Formula, Symmetry, System, Theory, Remark, Result
hexagonal SiC (silicon carbide), #186, "vanadium on the silicon sublattice at the Si core of a basal 90° Shockley partial, 4H polytype, Burgers vector 1/3⟨1-100⟩, line along ⟨11-20⟩, glide plane (0001), core structure: glide set, with the single-period reconstruction, one defect per 12.3 Å of line", HSE06 on r2SCAN geometries, the same calculation in r2SCAN missed its lab check in Si, binding energy to the dislocation (positive = attractive) at a Fermi level 0.76 eV above the VBM 1.13 eV; binding energy to the dislocation (positive = attractive) at a Fermi level 2.61 eV above the VBM 0.96 eV
cubic GaSb (gallium antimonide), #216, "Ga-site B at the 90° Sb-core Shockley partial, Burgers vector 1/6⟨112⟩, line along ⟨110⟩, glide plane (111), core structure: glide set, with the double-period reconstruction, one defect per 17.3 Å of line", r2SCAN meta-GGA, this method missed its lab check in Si, binding energy to the dislocation in charge state 0 (positive = attractive) 0.34 eV
cubic Ge (germanium), #227, "Bi substituting for Ge at an undissociated screw dislocation, Burgers vector 1/2⟨110⟩, line along ⟨110⟩, core structure: glide set, reconstructed with a double period, one defect per 16.1 Å of line", r2SCAN meta-GGA, "this method missed its lab check in Si; the clean core has a lower form, which was corrected for", binding energy to the dislocation in charge state +1 (positive = attractive) 0.38 eV
GaAs, F-43m, "Mn on Ga's site at the As core of the perfect 60° dislocation, Burgers vector 1/2⟨110⟩, line along ⟨110⟩, glide plane (111), core structure: glide set, with a 5/7 ring and a single period, one defect per 16.0 Å of line", r2SCAN meta-GGA, this method missed its lab check in Si, binding energy to the dislocation in charge state 0 (positive = attractive) 0.76 eV
Si, Fd-3m, "Mo on Si's site at the 30° Shockley partial, Burgers vector 1/6⟨112⟩, line along ⟨110⟩, glide plane (111), core structure: glide set, with its core atoms paired along the line, one defect per 15.4 Å of line", r2SCAN meta-GGA, this method missed its lab check, binding energy to the dislocation in charge state 0 (positive = attractive) 0.45 eV; binding energy to the dislocation in charge state -1 (positive = attractive) 0.78 eV
cubic GaP (gallium phosphide), #216, "Zn_i at the Ga-terminated core of the 30° Shockley partial, Burgers vector 1/6⟨112⟩, line along ⟨110⟩, glide plane (111), core structure: glide set, with its core atoms paired along the line, one defect per 15.4 Å of line", dielectric-dependent r2SCAN hybrid on r2SCAN geometries, the same calculation in r2SCAN missed its lab check in Si, "defect–dislocation binding energy at midgap EF, q = 0 at the core and q = +2 in the bulk, positive for attraction 1.48 eV"
cubic InP (indium phosphide), #216, "In-site Fe in the core of the 90° In-core Shockley partial, Burgers vector 1/6⟨112⟩, line along ⟨110⟩, glide plane (111), core structure: glide set, with the double-period reconstruction, one defect per 16.7 Å of line", r2SCAN meta-GGA, "this method missed its lab check in Si; includes the potential of a charged line, which depends on the cell", binding energy to the dislocation (positive = attractive) at a Fermi level 0.54 eV above the VBM 0.55 eV; binding energy to the dislocation (positive = attractive) at a Fermi level 1.03 eV above the VBM -0.12 eV